elementary step RhH(CO)₄* → Rh(CO)₄* + H* on O-covered Rh(111) with 7.9 preadsorbed O atoms per nm², 1.01 nm² cell
functional: r2SCAN+rVV10//rev-vdW-DF2
remark: the same calculation in rev-vdW-DF2 missed its lab check on clean surfaces' barriers; the layer rearranges into a higher form than its reference, and a lower one may exist; the search may have missed a lower arrangement of the layer; the saddle is mainly another motion than the bond's breaking; the slab's lower magnetic state isn't used; it binds differently on the clean surface; the clean surface's value is doubtful
ΔΔE_TS (covered − clean, each vs. gas phase): 2.13 eV

CH₃OH* → CH₃* + OH* elementary step on iridium (111) with 1.9 acac ligands per square nanometre, 1.61 nm² cell, acac: acetylacetonate
functional: optB88-vdW//rev-vdW-DF2
remark: the same calculation in rev-vdW-DF2 missed its lab check on clean surfaces' barriers; the barrier may be too high, as the path starts above the reactants' lowest state; only an estimate, as no saddle converged; the clean surface's cell may differ in width
ΔΔE_TS (covered − clean, each vs. gas phase): -0.24 eV

reaction Co(acac)2* → Co(CH3C(O)CHC(CH2)O)(acac)* + H* on Co/Si-terminated CoSi(100) precovered with 6.4 Cl per nm², 1.56 nm² cell, acac: acetylacetonate
functional: rev-vdW-DF2
remark: this method missed its lab check on clean surfaces' barriers; it binds differently on the clean surface
ΔΔE_TS (covered − clean, each vs. gas phase): 2.49 eV

scission of SiH₃CH₃* into CH₃* and SiH₃* on Si-terminated MoSi₂ (112) in its tetragonal form, precovered with 19.4 Mo atoms per nm², 1.24 nm² cell
functional: optB88-vdW//rev-vdW-DF2
remark: the same calculation in rev-vdW-DF2 missed its lab check on clean surfaces' barriers; the clean surface was searched harder than the layer; it binds differently on the clean surface
ΔΔE_TS (covered − clean, each vs. gas phase): -2.49 eV